DFT (r2SCAN) gives AlN (#186) (wurtzite structure, under a constant hydrostatic pressure of 4 GPa, in tension along [2-1-10], other stresses relaxed, stress and strain counted from the hydrostatic state) a length of the most stretched Al–N bond at 0% tensile strain of 1.875 Å, a length of the most stretched Al–N bond at 1% tensile strain of 1.881 Å, a length of the most stretched Al–N bond at 2.5% tensile strain of 1.889 Å, a length of the most stretched Al–N bond at 5% tensile strain of 1.903 Å, a length of the most stretched Al–N bond at 7.5% tensile strain of 1.918 Å and a length of the most stretched Al–N bond at 10% tensile strain of 1.932 Å.
DFT (r2SCAN) predicts that a carbon–silicon divacancy (V_C–V_Si) in 4H-SiC (#186) (on the quasi-cubic site of C and the quasi-cubic site of Si, net spin 1 μB at charge -1 and 0 μB at charge -2, in a metastable form at charge -2) has a generalized coordinate change ΔQ, charge states -1/-2 of 0.71 amu^½ Å and a ΔR_max between charge states -1 and -2 of 0.07 Å.
r2SCAN+rVV10 gives ML GeSe (structure type: SnS) (at +2% strain along the armchair axis with the other axis held, relaxed from a polar start) (remark: not checked against measurements) a lattice parameter in the armchair direction of 4.708 Å, a zigzag lattice constant of 3.772 Å, a vertical centre-to-centre distance between the highest and lowest atoms of 2.60 Å, a polar cation displacement along the armchair direction of 0.624 Å, a 2D polarization (in-plane) of 502 pC/m and an effective charge from the dipole moment per metal atom divided by its polar displacement of 4.5 e.
PBEsol on r2SCAN geometries gives vacancy-mediated Al diffusion in W₂C (#162) (on W's site, paired with a vacancy of W) (remark: the same calculation in r2SCAN missed its lab check) an activation energy of diffusion at a fixed vacancy concentration of 2.69 eV.